DFT results

orthorhombic Al2CuRu (Cmmm), neutral antisite aluminum on the ruthenium sublattice (Al_Ru) (next to 8 Al, 3 Cu and 3 Ru), supercell size: 32 atoms, reference: pure elements
functional: PBEsol
ΔEf: 1.81 eV

orthorhombic AlAs2In2N (Imm2), neutral aluminum vacancy (V_Al), supercell size: 30 atoms, reference: pure elements
functional: PET-OMAD-S (machine-learned potential)
ΔEf: 2.57 eV

Al2Cu (P-3m1), neutral C interstitial, 27-atom cell, Al-rich
functional: PBE+D3(BJ)
remark: doubtful: it includes the strain energy of another functional's geometry
ΔEf: 1.54 eV

InGaAsSb (Pmm2), neutral Sb-on-As antisite, 32-atom cell, from the pure elements
functional: LDA
remark: doubtful: it includes the strain energy of another functional's geometry
ΔEf: 0.11 eV

monoclinic Ge3SSeTe (Cm), neutral oxygen at an interstitial site (O_i), supercell size: 24 atoms, reference: pure elements
functional: MACE-MPA-0 (machine-learned potential)
ΔEf: -1.23 eV

Ti2GeSi3 (C2), neutral Si vacancy (next to 5 Si and 5 Ti), 36-atom cell, from the pure elements
functional: PET-OMAD-S (machine-learned potential)
ΔEf: 2.44 eV

RuCu2Al6 (P-3m1), neutral Al-on-Ru antisite, 36-atom cell, from the pure elements
functional: PW91
remark: doubtful: it includes the strain energy of another functional's geometry
ΔEf: 1.32 eV

rhombohedral ordered W0.5Mo0.5S2 (R3m), neutral tungsten vacancy (V_W), supercell size: 24 atoms, reference: pure elements
functional: PBE+D3(BJ)
ΔEf: 6.43 eV

Sc6In2GaN9 (P-31m), neutral N vacancy (site 2 of 3), 36-atom cell, from the pure elements
functional: PBEsol
remark: doubtful: it includes the strain energy of another functional's geometry
ΔEf: 4.48 eV

trigonal ordered MoS1.5Te0.5 (P3m1), neutral sulfur vacancy (V_S) (site 2 of 3), supercell size: 24 atoms, reference: pure elements
functional: r2SCAN+rVV10
ΔEf: 3.62 eV

hexagonal molybdenum mononitride (P63/mmc), neutral nitrogen vacancy (V_N), N-rich case, periodic cell with 32 atoms
functional: TPSS
remark: doubtful: it includes the strain energy of another functional's geometry
ΔEf: 1.19 eV

InGaN2 (P-4m2), neutral Ga interstitial, 32-atom cell, from the pure elements
functional: MACE-MPA-0 (machine-learned potential)
ΔEf: 3.80 eV

monoclinic ordered Ga0.125Al0.875N (Pm), neutral nitrogen vacancy (V_N) (site 3 of 8), supercell size: 32 atoms, reference: pure elements
functional: PBE
remark: doubtful: it includes the strain energy of another functional's geometry
ΔEf: 5.65 eV

rhombohedral CHfNNb (R3m), neutral niobium vacancy (V_Nb), supercell size: 28 atoms, reference: pure elements
functional: PBE
remark: doubtful: it includes the strain energy of another functional's geometry
ΔEf: 3.15 eV

tetragonal lanthanum copper oxyselenide (P4/nmm), neutral antisite copper on the selenium sublattice (Cu_Se), supercell size: 32 atoms, reference: pure elements
functional: MACE-MPA-0 (machine-learned potential)
ΔEf: 2.89 eV

CdHg3Te4 (Pmm2), neutral Hg vacancy (site 2 of 4), 32-atom cell, from the pure elements
functional: PET-OMAD-S (machine-learned potential)
ΔEf: 1.63 eV

monoclinic ordered In0.4Al0.6As (Cm), neutral arsenic vacancy (V_As) (site 4 of 5), supercell size: 30 atoms, reference: pure elements
functional: LAK
remark: doubtful: it includes the strain energy of another functional's geometry
ΔEf: 2.07 eV

orthorhombic ordered Sn0.75Si0.25O2 (Cmmm), neutral oxygen vacancy (V_O) (next to 1 Si), supercell size: 24 atoms, reference: pure elements
functional: SevenNet-0 (machine-learned potential)
ΔEf: 3.90 eV

In2Ga3AlN6 (Pm), neutral Al-on-Ga antisite (site 3 of 3), 24-atom cell, from the pure elements
functional: PBE
ΔEf: -1.71 eV

gallium(III) nitride, neutral nitrogen vacancy (V_N), Ga-rich case, periodic cell with 36 atoms
functional: PET-OMat-S (machine-learned potential)
ΔEf: 1.78 eV

triclinic Li2SSb2Se3 (P1), neutral antisite lithium on the sulfur sublattice (Li_S), supercell size: 32 atoms, reference: pure elements
functional: AM05
remark: doubtful: it includes the strain energy of another functional's geometry
ΔEf: 1.19 eV

wurtzite magnesium telluride (P63mc), neutral tellurium self-interstitial (Te_i), Mg-rich case, periodic cell with 36 atoms
functional: SevenNet-0 (machine-learned potential)
ΔEf: 3.28 eV

trigonal NbS3TeW (P3m1), neutral sulfur vacancy (V_S) (site 3 of 3), supercell size: 24 atoms, reference: pure elements
functional: PET-OMat-S (machine-learned potential)
remark: doubtful: it includes the strain energy of another functional's geometry
ΔEf: 3.16 eV

tetragonal copper indium selenide (P-4m2), neutral oxygen at an interstitial site (O_i), supercell size: 32 atoms, reference: pure elements
functional: PBE
ΔEf: -0.04 eV